Calculated properties

At the BEEF-vdW, on RPBE's structures level, the (0001) surface of In3Te2 (space group P-3m1) shows an adsorption energy of CO by BEEF-vdW of -0.08 eV, an adsorption energy of COOH by BEEF-vdW of 0.30 eV and an adsorption energy of CO less that of COOH by BEEF-vdW of -0.38 eV.
At the PBEsol level, Au9MgCs2 (space group No. 25) shows an energy of formation of -0.16 eV/atom.
At the r2SCAN level, ZnLuTlS3 (space group No. 63) shows an energy of formation of -1.40 eV/atom.
At the r2SCAN level, Al16Nb8ThLa3 (space group No. 123) shows a net moment of 0.00 μB/atom.
According to r2SCAN, a (3 3 1)-oriented surface of AlReMo2 (space group No. 225) has a surface energy of 2.49 J/m2.
At the G0W0 from r2SCAN level, forsterite (magnesium orthosilicate) (space group No. 62) shows a calculated least direct gap by G0W0 with spin-orbit coupling of 8.44 eV and a calculated excess of the least direct gap over the band gap by G0W0 with spin-orbit coupling of 0.00 eV.
According to r2SCAN, Zn2CdHgTi4B7 (space group No. 164) has an energy of formation of -0.77 eV/atom.
At the r2SCAN level, Hf2PN2 (space group No. 194) shows a shear modulus of 67 GPa and a Young's modulus of 177 GPa.